| Formula | Case | Theory | Remark | Initial-state energy relative to the isolated neutral dangling bond and gas-phase HCl [eV] | ETS − E(DB⁰) − E(HCl, gas) [eV] | FS energy referenced to the separated reactants, neutral dangling bond and gas-phase HCl [eV] | ΔE of reaction, isolated reactants to isolated products [eV] |
|---|---|---|---|---|---|---|---|
| O₂Si≡Si• centre near the SiO2/Si(110) interface | 1.4 Å into the amorphous SiO2 from interface 1, total charge 0, reaction: Si• + HCl → Si-Cl + H | r²SCAN+rVV10 | one path at one site in one model; not checked against measurements | 0.10 | 0.70 | 0.07 | 0.17 |